With rev-vdW-DF2, we obtain for AgPbTeF [P4/nmm] a ΔEf of -1.01 eV per atom.
With AM05, we obtain for LiNbO3-type MgTiO3 [R3c] (remark: doubtful: it includes the strain energy of another functional's geometry) a ΔEf of -2.92 eV per atom. Measurements on MgTiO3 (geikielite, R-3) find a formation enthalpy of -375.8 kcal/mol.
With DFT (r2SCAN), we obtain for ordered In0.75Ga0.25As0.75Sb0.25 [No. 25] a ΔEf of -0.33 eV per atom.
With hybrid DFT (HSE06), we obtain for CSi13 [No. 160] (remark: doubtful: it includes the strain energy of another functional's geometry) a ΔEf of 0.16 eV per atom.
Calculations on MnNbPt2 [P4/mmm] with PET-OMat-S (machine-learned potential) yield a ΔEf of -0.52 eV per atom.
Calculations on CaBi2S4 [No. 12] with DFT-PBEsol yield a ΔEf of -0.91 eV per atom.
With DFT-PBEsol, we obtain for Mg2ScZrAu2In2 [No. 115] a ΔEf of -0.47 eV per atom.
Calculations on ScTi2B4 [No. 71] with BEEF-vdW yield a ΔEf of -0.81 eV per atom.
With DFT (LDA), we obtain for RuPt [No. 164] a ΔEf of 0.01 eV per atom.
With PET-OMat-S (machine-learned potential), we obtain for W3Nb2MoRu3Ni3 [No. 2] a ΔEf of -0.03 eV per atom.
With DFT-PBEsol, we obtain for CaPd7 [No. 225] a ΔEf of -0.26 eV per atom.
Calculations on Y2SSe2 [No. 71] with WC yield a ΔEf of -1.98 eV per atom.